crystal  case  functional  remark  atoms-in-molecules (AIM) charge on C in the ground state [e]  final-state Bader charge of C, including the core-hole charge [e]  increase in the adsorbate's Bader electron population with the core hole (an overestimate of the charge transfer)  difference between the highest and lowest initial-state C 1s shifts of like atoms [eV]
α-cristobalite SiO2(101) with 4.9 single silanols per nm²  C atom (in C12H33N4Ti; bonded to 2 H, N and C; C-N 1.46 Å, C-C 1.53 Å; one of 3 alike) of reacted Ti(NEtMe)4 (turned into C12H33N4Ti (with H from the slab, on O)), coverage 0.61 per nm²  r2SCAN on r2SCAN+rVV10 geometries  other products may be lower  0.40  -0.71  0.10  0.09